Simulation summary

1. GeSi2N4(010) in P21/m, 5.9 Å film: GGA-PBEsol ionization potential 6.1 eV
2. HfNF(110) in F-43m, 9.1 Å film: HSE06@PBE ionization potential 5.8 eV
3. ordered Sb2S0.5Se0.5Te2 in Cm, freestanding sheet, 1 layer: LDA (remark: doubtful) ionization potential 5.7 eV
4. PtSSe in P21/m, freestanding sheet, 3 layers: PBE+D3(BJ) ionization potential 5.0 eV
5. ordered Sn0.5Ge0.5S(010) in Cm, 5.9 Å film: HSE06@PBE ionization potential 4.6 eV
6. zinc-blende indium mononitride(110), 7.1 Å film: LDA ionization potential 5.6 eV
7. ordered ZrSTe0.25Se0.75, freestanding sheet: HSE ionization potential 6.0 eV
8. YSc2N3(110) in I4/mmm, 6.9 Å film: GGA-PBEsol ionization potential 3.2 eV